YSc2ZrSb2 (I4mm)
functional: DFT-r2SCAN
formation energy: -0.86 eV per atom

(110)-oriented FrZnI3 surface (Cmc2_1), 14.5 Å film
functional: DFT-HSE06
calculated band gap: 4.23 eV

Ti2NbRu6Al3 (P-3m1), substitutional Ta impurity at the Nb site, 1 in 4
functional: DFT-PBEsol
substitution energy: -0.30 eV

(11-20)-oriented KMnSbI6 surface (P312), 7.6 Å film
functional: DFT-HSE06
electron affinity: 3.65 eV

(100)-oriented TlSbO4 surface (Cmmm), 3.4 Å film
functional: DFT-PBEsol
work function: 6.22 eV

Au5Ag2 (P-1), neutral Ag monovacancy, 28-atom cell
functional: DFT-r2SCAN
mean outward shift of the defect site's first shell of neighbours: -0.043 Å
largest shift of a host atom: 0.072 Å

(100)-oriented ordered PtGe0.5Si0.5 surface (Pmma), 9.8 Å film
functional: DFT-PBEsol
mean distance to the nearest neighbour: 2.451 Å
distance between the film's outermost nuclei: 7.657 Å
shortest distance between two atoms: 2.406 Å

ScAlN2 (P-4m2)
functional: PET-OMat-S (machine-learned potential)
shear modulus (Hill average): 62.49 GPa
Young's modulus (Hill average): 165.5 GPa
energy of mixing from AlN and ScN in the F-43m structure: 102.6 meV/atom
Poisson's ratio (Hill average): 0.325
longitudinal speed of sound in a polycrystal: 8.541 km/s
transverse speed of sound in a polycrystal: 4.353 km/s